interstitial O at the (8 -9 1 12)/(3 2 -5 -18) asymmetric grain boundary (64°) of hcp Ru, position 64 in the MLIP stability order of 159 sites (most stable = 1), coverage of 0.8 solute atoms per nm² | PBEsol + Landauer transport (remark: the same calculation in r2SCAN missed its lab check on pure metals' clean boundaries) | change in specific resistance relative to the clean grain boundary: -0.005 fΩ m² | AR: 0.687 fΩ m² | mean electron reflectivity seen from the (8 -9 1 12) grain: 53.2 % | mean electron reflectivity seen from the (3 2 -5 -18) grain: 55.1 % | Landauer conductance per unit area: 0.7878 ×10¹⁵ S/m²
Ag at the Σ3 (112)[1-10] symmetric tilt grain boundary (coherent twin) in bcc Mo, substituting for Mo, 1.37 solute atoms per nm² | r2SCAN + Landauer transport (remark: this method missed its lab check on pure metals' clean boundaries; may not be converged) | change in specific resistance relative to the clean grain boundary: 0.078 fΩ m² | AR: 0.738 fΩ m² | mean reflection coefficient for electrons: 47.0 % | Landauer conductance per unit area: 0.6363 ×10¹⁵ S/m²
Mg at the Σ11 (113)[1-10] symmetric tilt grain boundary in fcc Ir, substituting for Ir, 2.72 solute atoms per nm² | PBEsol + Landauer transport (remark: the same calculation in r2SCAN missed its lab check on pure metals' clean boundaries; may not be converged) | change in specific resistance relative to the clean grain boundary: 0.313 fΩ m² | AR: 0.591 fΩ m² | mean reflection coefficient for electrons: 54.8 % | Landauer conductance per unit area: 0.9266 ×10¹⁵ S/m²
Si at the Σ3 (111)[1-10] symmetric tilt grain boundary (coherent twin) in fcc Cu, substituting for Cu, 6.02 solute atoms per nm² | PBEsol + Landauer transport (remark: the same calculation in r2SCAN missed its lab check on pure metals' clean boundaries; the solute hardly binds there; the solute's site lies off the boundary plane; may not be converged) | change in specific resistance relative to the clean grain boundary: 0.176 fΩ m² | AR: 0.203 fΩ m² | mean reflection coefficient for electrons: 18.5 % | Landauer conductance per unit area: 0.9092 ×10¹⁵ S/m²
S substituting for Mo at the (112)[1-10] symmetric tilt grain boundary in C11b MoSi2, 2.44 solute atoms per nm² | LAK + Landauer transport (remark: the same calculation in r2SCAN missed its lab check on pure metals' clean boundaries; the functionals differ widely on the added resistance; may not be converged; sensitive to the cell, as the crystal has few channels) | change in specific resistance relative to the clean grain boundary: 0 fΩ m² | AR: 16.3 fΩ m² | mean reflection coefficient for electrons: 65.5 % | Landauer conductance per unit area: 0.04011 ×10¹⁵ S/m²
Σ3 (112) symmetric tilt grain boundary about the [1-10] axis in CsCl-type NiAl, with P substituting for Al, solute coverage 2.49 atoms/nm² | LAK + Landauer transport (remark: the same calculation in r2SCAN missed its lab check on pure metals' clean boundaries; may not be converged) | change in specific resistance relative to the clean grain boundary: 0.129 fΩ m² | AR: 0.435 fΩ m² | mean reflection coefficient for electrons: 31.3 % | Landauer conductance per unit area: 0.7185 ×10¹⁵ S/m²
S substituting for Si at the Σ5 (310)[001] symmetric tilt grain boundary in fluorite CoSi2, 1.12 solute atoms per nm² | r2SCAN + Landauer transport (remark: this method missed its lab check on pure metals' clean boundaries; a lower structure may exist; may not be converged) | change in specific resistance relative to the clean grain boundary: 0.25 fΩ m² | AR: 2.60 fΩ m² | mean reflection coefficient for electrons: 67.5 % | Landauer conductance per unit area: 0.2590 ×10¹⁵ S/m²
B at the Σ5 (210)[001] symmetric tilt grain boundary in fcc Rh, interstitial, 1.24 solute atoms per nm² | PBEsol + Landauer transport (remark: the same calculation in r2SCAN missed its lab check on pure metals' clean boundaries; may not be converged) | change in specific resistance relative to the clean grain boundary: 0.011 fΩ m² | AR: 0.328 fΩ m² | mean reflection coefficient for electrons: 43.4 % | Landauer conductance per unit area: 1.323 ×10¹⁵ S/m²